Computed values

amorphous In-Ga-O with In:Ga = 1:5, Ga atom (bonded to 4 O; 3.43 Å from the defect) at an O vacancy (charge 0; the missing O was bonded to 3 Ga; nearest metals Ga at 1.5 Å, Ga at 1.6 Å, Ga at 2.3 Å, In at 3.1 Å and Ga at 3.4 Å) / HSE06 on r2SCAN geometries (remark: such values missed their lab check; a learned potential made the glass) / gallium-71 quadrupolar coupling C_Q: 10.9 MHz
8-formula-unit perovskite SrTiO3 cell containing 1 Y and 1 Ta in place of Ti atoms, zero-stress geometry in P1, lowest-energy atomic arrangement found, axes chosen so that a_pc ≤ b_pc ≤ c_pc / LDA (remark: the same calculation in r2SCAN+rVV10 missed its lab check; the cell is polar, so this may be a frozen ferroelectric's response; omits the quantum motion that keeps real SrTiO3 non-polar) / soft-mode frequency (E ∥ a): 60 cm⁻¹ / wavenumber of the soft transverse optical phonon polarised along b: 198 cm⁻¹ / soft phonon frequency for polarization along c: 153 cm⁻¹ / fractional soft-mode contribution to ε_ion along a: 0.14 / relative weight of the soft mode in the phonon part of the permittivity (E ∥ b): 0.23 / soft-mode fraction of the ionic dielectric constant along c: 0.19
cubic TiN in Fm-3m, no. 225, triangular-microfaceted close-packed step (B step) between N-terminated (111) terraces, single-height step on vicinal (553) with 11.2 Å wide terraces, no reconstruction, PBEsol lowest-energy edge at midpoint chemical potentials, minimum coordination number 3 at N, N-deficient by 0.67 atoms per repeat unit with respect to the bulk and terraces, average for N sites with coordination number 3 within 2.53 Å / PBEsol / displacement Δz from the ideal bulk site along the outward normal of the vicinal surface: -0.16 angstrom / average change from bulk in the lengths of bonds to neighboring atoms: -9.3 %
β-MoSi2, Ta_i center / HSE06 (remark: a lower state may be missing; the guest may have taken a host atom's site; a further charge may be stable; this method missed its lab check) / highest stable charge q: 1 e / lowest stable charge state: -1 e
amorphous In-Ga-O with In:Ga = 1:2, In atom (neighbours O at 2.08, 2.10, 2.11, 2.11 and 2.32 Å; nearest metal Ga at 3.02 Å; 2.17 Å from the defect) at an O vacancy (charge +1; the missing O was bonded to 4 In; nearest metals In at 2.2 Å, In at 2.3 Å, In at 2.3 Å, Ga at 3.3 Å and Ga at 3.6 Å) / r²SCAN (remark: a learned potential made the glass; it may ionize in a larger cell; this form is never the stable one in HSE06) / atomic s spin population ρ_s in the PAW sphere: 0.012 electrons / p-electron spin moment of the atom within its PAW sphere: 0.002 electrons / d spin density integrated over the atom's PAW sphere: 0.001 electrons
gaseous ZrCp(NMe2)3, name: (cyclopentadienyl)tris(dimethylamido)zirconium / B2GP-PLYP-D3(BJ)//ωB97X-D3(BJ) (remark: not checked against measurements) / VIE: 7.07 eV / adiabatic ionization energy: 6.62 eV
the reaction HBr* → Br* + H* on N-terminated ε-TaN(10-11) / RPBE//rev-vdW-DF2 (remark: the saddle is mainly another motion than the bond's breaking) / energy barrier for the surface reaction from the adsorbed initial state: 0.06 eV / TS energy vs. gas-phase reactant: -0.25 eV
amorphous In-Ga-Zn-O (In:Ga:Zn = 2:2:1), O atom (bonded to 4 In; 3.04 Å from the defect) at interstitial H (charge -1; as H on metal; nearest metals Zn at 1.9 Å, In at 1.9 Å, In at 2.1 Å, In at 3.2 Å and In at 3.3 Å) / HSE06 on r2SCAN geometries (remark: such values missed their lab check; a learned potential made the glass; usually not the lowest form at this charge) / ¹⁷O quadrupole coupling C_Q (eQV_zz/h): 1.62 MHz
Zn guest atoms at the symmetric (10-13)[1-210] tilt boundary of hcp Ru, occupying Ru lattice sites, 4.5 solutes per nm² / r²SCAN / minimum Zn-Ru distance: 2.51 angstrom / shortest Zn-Zn contact: 2.70 angstrom / Bader charge on the zinc solute: 0.27 e / change in grain boundary normal expansion with respect to the clean boundary: -0.02 angstrom
Ti at the coincidence interface of Mo(110) with Ti-terminated TiN(111), solute coverage 1 atom per 0.98 nm², 14:13 coincidence cell, 0.8° rotation, TiN strained 0.2% and -2.7% / PBEsol (remark: not checked against measurements; an idealized interface, with no sites tried inside the TiN) / impurity segregation energy from substitutional solution in bulk molybdenum, energetically most favourable site (negative if bound): 0.14 eV
β-Si3N4 in P63/m, no. 176, S_N center, N sublattice position coordinated by 3 Si atoms, mean separation 1.73 Å, total spin magnetization 1 μB (charge state 0), 0 μB (charge state -1) / r²SCAN (remark: one charge is never the lowest (negative U); such values missed their lab check) / 0 K emission peak width (FWHM) for capture of a VBM hole by the -1 charge state: 0.61 eV
monoclinic HfO2(001) on amorphous SiO2, Hf atom (bonded to 5 O at 2.04 to 2.17 Å and 1 Si at 2.79 Å; 2.1 Å from the defect's centre; 1.2 Å into the monoclinic HfO2 from the interface) at an O vacancy (charge 0; 0.5 Å into the monoclinic HfO2 from the interface) in a stack / PBEsol ΔSCF on HSE06 geometries (remark: atoms' shifts narrowly missed their lab check; one small model of the interface; the frozen core made Hf's shifts 21% too large in test molecules) / Hf 4f BE shift vs. the mean BE inside defect-free m-HfO2: 0.12 eV / Hf 4f binding-energy shift excluding final-state screening, referenced to the average inside monoclinic HfO2 without the defect: 0.21 eV / final-state contribution to the Hf 4f core-level shift relative to the average line inside defect-free monoclinic HfO2: -0.09 eV
Si(OH)F2-NHSiH3 in water, before reaction begins at the bond denoted by the dash / B3LYP-D4/C-PCM / Si–N(leaving group) distance: 1.676 angstrom
titanium at the coincidence-site-lattice interface between rhodium (111) and titanium-terminated TiN(111), solute coverage 1 atom per 1.00 nm², 16:13 coincidence cell, 13.9° rotation, TiN strained -0.4% and -0.4% / RPBE (remark: the same calculation in r2SCAN missed its lab check; an idealized interface, with no sites tried inside the TiN; the conductor would break within itself first) / solute-induced change in the work of separation per solute atom in the Rice-Wang model, solute on the Rh side after fracture (negative = embrittling): -0.41 eV
OH/H-terminated Ge(100)-(2×1) (one of each per dimer, all OH on the same side of the dimer row), band of the symmetric C-H stretch of CH3 bonded to Si (3 modes per cell) at the reacting site after the step O-H* + SiMe3(NMe2) → O-SiMe3* + HNMe2, 1.3 nm² surface cell / r2SCAN+rVV10 (remark: the product may have lower forms) / harmonic frequency ω of the band's lowest-frequency mode: 3007 cm⁻¹ / ω_harm (highest mode of the band): 3013 cm⁻¹
slab model of the monoclinic Hf0.5Zr0.5O2 (100) surface (P21/c, free-standing, 6 cation layers), hafnium and zirconium occupying alternate planes, 4 H2O added to each face of the 27 Å² cell / r2SCAN+rVV10 (remark: not checked against measurements; some molecules are loosely bound and turn easily; sensitive to the arrangement of H) / abs. face-to-face vacuum-level offset: 0.09 eV / change in ionization potential relative to the bare film (from the bulk VBM, averaged over both surfaces): -0.11 eV
gaseous CH3CH2CH2CH2CH2 / ωB97M-V//ωB97X-D3(BJ) (remark: not checked against measurements; the ion is at best metastable) / EA_ad: -0.02 eV
beta-Ga2O3 in C2/m, N on O's site next to Si on Ga's site, in its lowest form at each charge / HSE06 (remark: the pair may not be bound; the supercell may bias an open shell's anisotropy; not checked against measurements) / variation in defect formation energy with Fermi level at the top of the valence band, charge state +1, isotropic volume change of -1.5%: -45 meV / variation in defect formation energy with Fermi level at the top of the valence band, charge state +1, isotropic volume change of +1.5%: 42 meV / change in defect formation energy at -2% biaxial strain in the (001) plane for charge state +1, with the Fermi level at the VBM: 0 meV / change in defect formation energy at +2% biaxial strain in the (001) plane for charge state +1, with the Fermi level at the VBM: 88 meV / change in defect formation energy at -1% strain under uniaxial stress along [100], charge state +1, Fermi level at the VBM: 5 meV / change in defect formation energy at +1% strain under uniaxial stress along [100], charge state +1, Fermi level at the VBM: -5 meV
CH3CH2CH2 adsorbed on the Si-terminated NbSi2(10-12) surface / rev-vdW-DF2 / Bader charge on the adsorbate (net): -0.65 e / adsorbate-induced work function change, one adsorbate per 1.53 nm²: -0.39 eV / upper end of the adsorbate's harmonic vibrational spectrum: 3012 cm⁻¹
diamond cubic Si in Fd-3m, C on Si's site next to interstitial N, charge 0, spin 1/2, about C1 symmetry, nucleus: Si with 4 Si at 2.36 to 2.45 Å, 3.37 Å from the atom with the most spin / HSE06 / site spin magnetisation (Voronoi-cell integration): 0.043 electrons / s contribution to the site's PAW-sphere spin magnetisation: 0.008 electrons / atomic p spin population ρ_p (PAW sphere): -0.001 electrons / d-projected spin magnetization within the atom's PAW sphere: 0.005 electrons
CH2CCHCCH2(a) → CH2CCHCCH(a) + H(a) on RhAl(110)-Al/Rh / rev-vdW-DF2 (remark: not checked against measurements) / ΔE_r (each adsorbed species calculated separately): 0.21 eV
polar orthorhombic (Pca21) HfO2 with Ti on 6.25% of the cation sites, (111) film at 0% biaxial strain, one quasi-random Hf30Ti2O64 cell / r2SCAN+rVV10 / crystal density: 10.242 g/cm³ / effective frequency of the polar lattice vibrations: 302 cm⁻¹
two-atom system of uncharged Fe and Ag in free space, classical trajectories on the repulsive branch of the lowest potential curve found, at the stated c.m. energy / scalar-relativistic PBE0 (remark: not checked against measurements) / MTCS at 100 eV: 4.10 Å² / MTCS at 300 eV: 2.52 Å² / MTCS at 1000 eV: 1.39 Å² / MTCS at 3000 eV: 0.754 Å²
an intermediate of the gas-phase addition MoO2I2 + BH3 → MoH(O)(BH2O)I2, singlet, with both the old and the new bonds / r2SCAN-D4//ωB97X-D3(BJ) (remark: not checked against measurements) / H_rel (298 K, separated reactants as zero): -95.4 kJ/mol
Mo(110) with adsorbed CH3CH2CH3 / r2SCAN+rVV10//rev-vdW-DF2 (remark: the same calculation in rev-vdW-DF2 missed its lab check on binding energies) / free energy of adsorption with harmonic vibrational contributions at 200 °C and 10 Pa: 0.60 eV / free energy of adsorption with harmonic vibrational contributions at 300 °C and 10 Pa: 0.82 eV / free energy of adsorption with harmonic vibrational contributions at 400 °C and 10 Pa: 1.03 eV
initially bare GaAs(110), after adsorbing 4.4 HF per nm², reaction HF(g) → HF(surface, split or whole), 1.35 nm² cell / HSE06//r2SCAN+rVV10 (remark: r2SCAN+rVV10 missed its lab check on metals) / cumulative average reaction energy up to this coverage, starting from zero: -0.87 eV / incremental reaction energy, averaged from 2.2 per nm² up to this coverage: -0.93 eV
amorphous InGaZnO4 (a-InGaZnO4), In atom (bonded to 6 O; 2.67 Å from the defect) at interstitial H (charge -1; as a hydroxyl; nearest metals Ga at 2.5 Å, In at 2.7 Å, In at 2.9 Å, In at 2.9 Å and Zn at 3.0 Å) / r²SCAN (remark: such values missed their lab check, which had only other elements; a learned potential made the glass; it may ionize in a larger cell; metals trap two of the electrons, and in HSE06 such forms are almost never as stable as charge +1; includes a lasting rearrangement of the glass) / ¹¹⁵In quadrupolar coupling constant C_Q: -213 MHz / EFG asymmetry parameter η: 0.81
S in place of one Rh atom 2.2 Å below the stepped Rh(211) surface, S relaxes off the site / rev-vdW-DF2 (remark: this method missed its lab check on pure metals; metastable, as the impurity lies over 1 eV lower away from the site) / E_f(S_Rh) referenced to H2S(g) − H2(g) and solid Rh: 0.47 eV
amorphous In-Zn-O with In:Zn = 1:3, Zn atom (bonded to 4 O; to 5 O without the defect; 2.45 Å from the defect) at an O vacancy (charge +2; the missing O was bonded to 2 In and 2 Zn; nearest metals Zn at 1.8 Å, Zn at 2.4 Å, In at 2.6 Å, Zn at 2.6 Å and In at 2.7 Å) / r²SCAN (remark: such values missed their lab check; a learned potential made the glass) / C_Q (e²qQ/h) of ⁶⁷Zn: 21.5 MHz / EFG asymmetry parameter η: 0.46
zinc-blende ZnSe in F-43m, interstitial Ta / r²SCAN / QTAIM charge of the Ta atom with the defect in the +3 charge state: 1.48 e / QTAIM charge of the Ta atom with the defect in the +2 charge state: 1.22 e / QTAIM charge of the Ta atom with the defect in the +1 charge state: 1.06 e
Al(CH3)I2(ads) → Al(CH3)I(ads) + I(ads) on Al-terminated Al3Ta(110) / rev-vdW-DF2 (remark: this method missed its lab check) / energy barrier for the surface reaction from the adsorbed initial state: 0.32 eV / TS energy vs. gas-phase reactant: -1.87 eV
amorphous Al2O3 film surface with an areal OH density of 7.2/nm², reaction O-H* + MoO2Br2 → O-MoOBr2(OH)*, surface cell area 1.11 nm² / HSE06-D3(BJ)//r2SCAN+rVV10 (remark: not checked against measurements; one patch of a glass that a learned potential made; the slab has a lower form) / reaction energy before product desorption, relative to the separated reactants: -1.10 eV